Q: What does r²SCAN give for tetragonal Sr3Mg2Zn (space group P4/mmm)?
A: The plasma energy ħω_p is 4.23 eV, the root-mean-square Fermi velocity is 5.50 ×10⁵ m/s, the λ × ρ0 is 16.8 ×10⁻¹⁶ Ω m², the smallest principal plasma frequency is 4.21 eV, the largest intraband plasma frequency is 4.24 eV and the ρ × λ (best axis) is 16.7 ×10⁻¹⁶ Ω m².

Q: What does r2SCAN+rVV10 give for rhombohedral Ag4Mn3Te8 (space group R-3m)?
A: The plasma energy ħω_p is 3.35 eV, the root-mean-square Fermi velocity is 4.69 ×10⁵ m/s, the λ × ρ0 is 22.0 ×10⁻¹⁶ Ω m², the smallest principal plasma frequency is 3.21 eV, the largest intraband plasma frequency is 3.41 eV and the ρ × λ (best axis) is 21.2 ×10⁻¹⁶ Ω m².

Q: What does r²SCAN give for hexagonal Ti6MnSb2 (space group P-62m)?
A: The plasma energy ħω_p is 1.91 eV, the root-mean-square Fermi velocity is 1.89 ×10⁵ m/s, the λ × ρ0 is 27.7 ×10⁻¹⁶ Ω m², the smallest principal plasma frequency is 0.99 eV, the largest intraband plasma frequency is 3.00 eV and the ρ × λ (best axis) is 11.7 ×10⁻¹⁶ Ω m².

Q: What does r²SCAN give for Y4RhGa12 (space group Im-3m)?
A: The plasma energy ħω_p is 3.99 eV, the root-mean-square Fermi velocity is 6.81 ×10⁵ m/s and the λ × ρ0 is 22.4 ×10⁻¹⁶ Ω m².

Q: What does r²SCAN give for tetragonal CoPd3Zn4 (space group P4/mmm)?
A: The plasma energy ħω_p is 4.98 eV, the root-mean-square Fermi velocity is 7.02 ×10⁵ m/s, the λ × ρ0 is 15.1 ×10⁻¹⁶ Ω m², the smallest principal plasma frequency is 3.80 eV, the largest intraband plasma frequency is 5.48 eV and the ρ × λ (best axis) is 12.3 ×10⁻¹⁶ Ω m².

Task: estimate the r²SCAN result for monoclinic YMg5Au6 (space group P2/m).
Answer: plasma energy ħω_p 5.98 eV, root-mean-square Fermi velocity 8.77 ×10⁵ m/s, λ × ρ0 12.7 ×10⁻¹⁶ Ω m², smallest principal plasma frequency 5.32 eV, largest intraband plasma frequency 6.39 eV and ρ × λ (best axis) 11.6 ×10⁻¹⁶ Ω m²

Q: What does r²SCAN give for cubic Lu4Ir7Ge6 (space group Im-3m)?
A: The plasma energy ħω_p is 2.67 eV, the root-mean-square Fermi velocity is 3.90 ×10⁵ m/s and the λ × ρ0 is 28.9 ×10⁻¹⁶ Ω m².

Q: What does r²SCAN give for monoclinic Sr4Pt2Ga3 (space group C2/m)?
A: The plasma energy ħω_p is 2.91 eV, the root-mean-square Fermi velocity is 4.87 ×10⁵ m/s, the λ × ρ0 is 30.6 ×10⁻¹⁶ Ω m², the smallest principal plasma frequency is 2.26 eV, the largest intraband plasma frequency is 3.70 eV and the ρ × λ (best axis) is 21.2 ×10⁻¹⁶ Ω m².

Q: What does r²SCAN give for Ba4CaZn5 (space group P4/mmm)?
A: The plasma energy ħω_p is 3.98 eV, the root-mean-square Fermi velocity is 5.16 ×10⁵ m/s, the λ × ρ0 is 17.2 ×10⁻¹⁶ Ω m², the smallest principal plasma frequency is 3.08 eV, the largest intraband plasma frequency is 4.36 eV and the ρ × λ (best axis) is 13.9 ×10⁻¹⁶ Ω m².

Q: What does r²SCAN give for cubic Cu3Al (space group Pm-3n)?
A: The plasma energy ħω_p is 5.83 eV, the root-mean-square Fermi velocity is 7.44 ×10⁵ m/s and the λ × ρ0 is 11.7 ×10⁻¹⁶ Ω m².

Task: estimate the r2SCAN+rVV10 result for monoclinic La6Sb3AsSe2 (space group C2/m).
Answer: plasma energy ħω_p 3.31 eV, root-mean-square Fermi velocity 6.16 ×10⁵ m/s, λ × ρ0 28.7 ×10⁻¹⁶ Ω m², smallest principal plasma frequency 3.24 eV, largest intraband plasma frequency 3.38 eV and ρ × λ (best axis) 28.4 ×10⁻¹⁶ Ω m²

Q: What does r²SCAN give for orthorhombic Sr10Al4Si6O (space group Immm)?
A: The plasma energy ħω_p is 1.29 eV, the root-mean-square Fermi velocity is 3.61 ×10⁵ m/s, the λ × ρ0 is 114 ×10⁻¹⁶ Ω m², the smallest principal plasma frequency is 0.26 eV, the largest intraband plasma frequency is 2.20 eV and the ρ × λ (best axis) is 40.1 ×10⁻¹⁶ Ω m².

Q: What does r²SCAN give for monoclinic MgAg3In (space group P21/c)?
A: The plasma energy ħω_p is 5.41 eV, the root-mean-square Fermi velocity is 8.46 ×10⁵ m/s, the λ × ρ0 is 15.5 ×10⁻¹⁶ Ω m², the smallest principal plasma frequency is 5.05 eV, the largest intraband plasma frequency is 5.72 eV and the ρ × λ (best axis) is 14.2 ×10⁻¹⁶ Ω m².

Q: What does r²SCAN give for orthorhombic Ca3Pd3Sn (space group Cmcm)?
A: The plasma energy ħω_p is 3.34 eV, the root-mean-square Fermi velocity is 4.43 ×10⁵ m/s, the λ × ρ0 is 20.8 ×10⁻¹⁶ Ω m², the smallest principal plasma frequency is 2.35 eV, the largest intraband plasma frequency is 3.92 eV and the ρ × λ (best axis) is 16.9 ×10⁻¹⁶ Ω m².

Task: estimate the r²SCAN result for orthorhombic La12Al5Sn (space group Immm).
Answer: plasma energy ħω_p 1.25 eV, root-mean-square Fermi velocity 1.54 ×10⁵ m/s, λ × ρ0 52.5 ×10⁻¹⁶ Ω m², smallest principal plasma frequency 1.15 eV, largest intraband plasma frequency 1.32 eV and ρ × λ (best axis) 46.0 ×10⁻¹⁶ Ω m²

Task: estimate the r2SCAN+rVV10 result for orthorhombic NiV2Se5 (space group Cmcm).
Answer: plasma energy ħω_p 0.99 eV, root-mean-square Fermi velocity 1.86 ×10⁵ m/s, λ × ρ0 107 ×10⁻¹⁶ Ω m², smallest principal plasma frequency 0.49 eV, largest intraband plasma frequency 1.30 eV and ρ × λ (best axis) 64.2 ×10⁻¹⁶ Ω m²